## PrNi2Si2 [I4/mmm]
DFT-r2SCAN results
spin polarisation of the current, negative for the minority spin: 0.00 %
lowest plasma frequency of any direction: 4.45 eV
highest plasma frequency of any direction: 5.50 eV
resistivity times mean free path: 11.1 10⁻¹⁶ Ω m²
resistivity times mean free path, along the best axis: 9.6 10⁻¹⁶ Ω m²
resistivity times mean free path, along the worst axis: 12.0 10⁻¹⁶ Ω m²

## cubic Ni7Ge [No. 225]
DFT-r2SCAN results
spin polarisation of the current, negative for the minority spin: 23 %
lowest plasma frequency of any direction: 3.91 eV
highest plasma frequency of any direction: 3.91 eV
resistivity times mean free path: 10.6 10⁻¹⁶ Ω m²
resistivity times mean free path, along the best axis: 10.6 10⁻¹⁶ Ω m²
resistivity times mean free path, along the worst axis: 10.6 10⁻¹⁶ Ω m²

## DyCoGa [Pnma]
DFT-r2SCAN results
spin polarisation of the current, negative for the minority spin: 0.00 %
lowest plasma frequency of any direction: 1.89 eV
highest plasma frequency of any direction: 2.78 eV
resistivity times mean free path: 24.2 10⁻¹⁶ Ω m²
resistivity times mean free path, along the best axis: 18.4 10⁻¹⁶ Ω m²
resistivity times mean free path, along the worst axis: 35.8 10⁻¹⁶ Ω m²

## orthorhombic IrTh [No. 63]
DFT-r2SCAN results
spin polarisation of the current, negative for the minority spin: 0.00 %
lowest plasma frequency of any direction: 4.96 eV
highest plasma frequency of any direction: 6.27 eV
resistivity times mean free path: 11.3 10⁻¹⁶ Ω m²
resistivity times mean free path, along the best axis: 9.3 10⁻¹⁶ Ω m²
resistivity times mean free path, along the worst axis: 14.3 10⁻¹⁶ Ω m²

## orthorhombic Al2Cu3Gd [No. 65]
DFT-r2SCAN results
spin polarisation of the current, negative for the minority spin: 0.00 %
lowest plasma frequency of any direction: 4.77 eV
highest plasma frequency of any direction: 5.15 eV
resistivity times mean free path: 12.9 10⁻¹⁶ Ω m²
resistivity times mean free path, along the best axis: 12.2 10⁻¹⁶ Ω m²
resistivity times mean free path, along the worst axis: 13.7 10⁻¹⁶ Ω m²

## hexagonal Ni3Pu2Si [No. 194]
DFT-r2SCAN results
spin polarisation of the current, negative for the minority spin: 0.00 %
lowest plasma frequency of any direction: 1.46 eV
highest plasma frequency of any direction: 1.83 eV
resistivity times mean free path: 29.8 10⁻¹⁶ Ω m²
resistivity times mean free path, along the best axis: 24.8 10⁻¹⁶ Ω m²
resistivity times mean free path, along the worst axis: 33.1 10⁻¹⁶ Ω m²

## NdLu2Ni9 [R-3m]
DFT-r2SCAN results
spin polarisation of the current, negative for the minority spin: 15 %
lowest plasma frequency of any direction: 2.72 eV
highest plasma frequency of any direction: 2.82 eV
resistivity times mean free path: 17.9 10⁻¹⁶ Ω m²
resistivity times mean free path, along the best axis: 16.7 10⁻¹⁶ Ω m²
resistivity times mean free path, along the worst axis: 18.6 10⁻¹⁶ Ω m²

## orthorhombic Al4FeLa [No. 51]
DFT-r2SCAN results
spin polarisation of the current, negative for the minority spin: 0.00 %
lowest plasma frequency of any direction: 1.37 eV
highest plasma frequency of any direction: 2.15 eV
resistivity times mean free path: 43.8 10⁻¹⁶ Ω m²
resistivity times mean free path, along the best axis: 29.1 10⁻¹⁶ Ω m²
resistivity times mean free path, along the worst axis: 83.9 10⁻¹⁶ Ω m²

## WAlSi [P3212]
DFT-r2SCAN results
spin polarisation of the current, negative for the minority spin: 0.00 %
lowest plasma frequency of any direction: 2.58 eV
highest plasma frequency of any direction: 4.10 eV
resistivity times mean free path: 18.0 10⁻¹⁶ Ω m²
resistivity times mean free path, along the best axis: 12.0 10⁻¹⁶ Ω m²
resistivity times mean free path, along the worst axis: 23.9 10⁻¹⁶ Ω m²

## tetragonal Co2Fe [No. 123]
DFT-r2SCAN results
spin polarisation of the current, negative for the minority spin: 70 %
lowest plasma frequency of any direction: 6.81 eV
highest plasma frequency of any direction: 7.07 eV
resistivity times mean free path: 7.7 10⁻¹⁶ Ω m²
resistivity times mean free path, along the best axis: 7.4 10⁻¹⁶ Ω m²
resistivity times mean free path, along the worst axis: 8.6 10⁻¹⁶ Ω m²

## cubic Co7Fe [No. 225]
DFT-r2SCAN results
spin polarisation of the current, negative for the minority spin: 58 %
lowest plasma frequency of any direction: 7.06 eV
highest plasma frequency of any direction: 7.06 eV
resistivity times mean free path: 7.6 10⁻¹⁶ Ω m²
resistivity times mean free path, along the best axis: 7.6 10⁻¹⁶ Ω m²
resistivity times mean free path, along the worst axis: 7.6 10⁻¹⁶ Ω m²

## LaCo2Ge2 [I4/mmm]
DFT-r2SCAN results
spin polarisation of the current, negative for the minority spin: 0.00 %
lowest plasma frequency of any direction: 2.85 eV
highest plasma frequency of any direction: 3.53 eV
resistivity times mean free path: 17.3 10⁻¹⁶ Ω m²
resistivity times mean free path, along the best axis: 13.9 10⁻¹⁶ Ω m²
resistivity times mean free path, along the worst axis: 19.7 10⁻¹⁶ Ω m²

## Co2Ni6Cu3 [R-3m]
DFT-r2SCAN results
spin polarisation of the current, negative for the minority spin: 36 %
lowest plasma frequency of any direction: 5.05 eV
highest plasma frequency of any direction: 7.01 eV
resistivity times mean free path: 6.5 10⁻¹⁶ Ω m²
resistivity times mean free path, along the best axis: 5.2 10⁻¹⁶ Ω m²
resistivity times mean free path, along the worst axis: 14.0 10⁻¹⁶ Ω m²

## hexagonal AlNiZr [No. 189]
DFT-r2SCAN results
spin polarisation of the current, negative for the minority spin: 0.00 %
lowest plasma frequency of any direction: 1.13 eV
highest plasma frequency of any direction: 4.66 eV
resistivity times mean free path: 24.6 10⁻¹⁶ Ω m²
resistivity times mean free path, along the best axis: 9.4 10⁻¹⁶ Ω m²
resistivity times mean free path, along the worst axis: 128.2 10⁻¹⁶ Ω m²

## tetragonal Mo4W5 [No. 139]
DFT-r2SCAN results
spin polarisation of the current, negative for the minority spin: 0.00 %
lowest plasma frequency of any direction: 7.18 eV
highest plasma frequency of any direction: 7.59 eV
resistivity times mean free path: 8.4 10⁻¹⁶ Ω m²
resistivity times mean free path, along the best axis: 7.8 10⁻¹⁶ Ω m²
resistivity times mean free path, along the worst axis: 8.8 10⁻¹⁶ Ω m²

## L21 AlTiCo2
DFT-r2SCAN results
spin polarisation of the current, negative for the minority spin: 0.00 %
lowest plasma frequency of any direction: 3.94 eV
highest plasma frequency of any direction: 3.94 eV
resistivity times mean free path: 17.6 10⁻¹⁶ Ω m²
resistivity times mean free path, along the best axis: 17.6 10⁻¹⁶ Ω m²
resistivity times mean free path, along the worst axis: 17.6 10⁻¹⁶ Ω m²